r2SCAN meta-GGA predicts that trigonal MgCd2Sb2 [P-3m1] has a theoretical density of 6.117 g/cc, an average nearest-neighbor distance of 2.939 Å, a length of lattice vector a of 4.560 Å, a unit-cell parameter c of 7.427 Å and a ⟨d⟩ from the Sb site to its 7 NNs of 2.993 Å.
r2SCAN meta-GGA predicts that trigonal Pd2Ga2Ge [P-3m1] has a theoretical density of 8.547 g/cc, an average nearest-neighbor distance of 2.526 Å, a length of lattice vector a of 4.261 Å, a unit-cell parameter c of 5.251 Å and a ⟨d⟩ from the Pd site to its 11 NNs of 2.730 Å.
r2SCAN meta-GGA gives SrIBr [Pnma] a theoretical density of 4.809 g/cc, an average nearest-neighbor distance of 3.286 Å, a length of lattice vector a of 8.507 Å, a cell parameter along the b axis of 4.864 Å, a unit-cell parameter c of 9.828 Å and a mean interatomic distance between strontium and its 9 nearest neighbouring atoms of 3.400 Å.
HSE06 hybrid DFT predicts that rhombohedral Cu3VSSe3 [R3m] has a theoretical density of 4.803 g/cc, an average nearest-neighbor distance of 2.274 Å, a length of lattice vector a of 7.853 Å, a unit-cell parameter c of 9.916 Å and a ⟨d⟩ from the Cu site to its 4 NNs of 2.387 Å.
r2SCAN meta-GGA gives MgRu2Ge2 [I4/mmm] a theoretical density of 7.285 g/cc, an average nearest-neighbor distance of 2.562 Å, a length of lattice vector a of 4.215 Å, a unit-cell parameter c of 9.537 Å and a ⟨d⟩ from the Mg site to its 18 NNs of 3.240 Å.
r2SCAN meta-GGA gives trigonal Ge4SiC3 [P3m1] a theoretical density of 5.040 g/cc, an average nearest-neighbor distance of 1.912 Å, a length of lattice vector a of 3.100 Å, a unit-cell parameter c of 14.04 Å and a ⟨d⟩ from the Si site to its 3 NNs of 1.875 Å.
HSE06 hybrid DFT predicts that trigonal LiScSTe [P3m1] has a theoretical density of 3.690 g/cc, an average nearest-neighbor distance of 2.521 Å, a length of lattice vector a of 3.992 Å, a unit-cell parameter c of 6.898 Å and a ⟨d⟩ from the Sc site to its 3 NNs of 2.586 Å.
r2SCAN meta-GGA predicts that cubic NaAg3TiS4 [P-43m] has a theoretical density of 3.988 g/cc, an average nearest-neighbor distance of 2.452 Å, a length of lattice vector a of 6.015 Å and a ⟨d⟩ from the Ag site to its 4 NNs of 2.524 Å.